Simulation summary

With PET-OMATPES, in a cluster expansion on structures that the potential relaxed and DFT didn't, we obtain for Rh2MnSe4 (Fd-3m, no. 227) (pair: Mn Rh) (remark: or higher) a temperature of complete disorder from a cluster expansion fitted to a machine-learned potential of 4000 K.
With PET-MAD, in a cluster expansion on structures that the potential relaxed and DFT didn't, we obtain for AcSbTe (Pnma) (pair: Sb Te) (remark: or higher) a temperature of complete disorder from a cluster expansion fitted to a machine-learned potential of 4000 K.